Calculations on Ta(CH<sub>3</sub>O)<sub>4</sub>* dissociation into Ta(CH<sub>3</sub>O)<sub>3</sub>* + CH<sub>3</sub>O* on the nitrogen-terminated (10-11) surface of ε-TaN with rev-vdW-DF2 (remark: this method puts whole depositions too far uphill) yield a reaction energy with each species adsorbed separately of -0.25 eV.

Calculations on Co incorporated on the Al sublattice (Co<sub>Al</sub>) in wurtzite AlN (P6<sub>3</sub>mc, #186) (charge -1, spin 3/2, about C3v symmetry, nucleus: Al with 4 N at 1.84 to 1.91 Å, 3.11 Å from the atom with the most spin, mean of 6 alike) with HSE06 hybrid DFT (remark: the isotropic part lacks core polarization) yield a smallest-magnitude principal component of A(²⁷Al) of 0.37 MHz, an aluminum-27 A-tensor principal value ranked second by magnitude of 0.69 MHz and a largest-magnitude principal component of A(²⁷Al) of 2.23 MHz.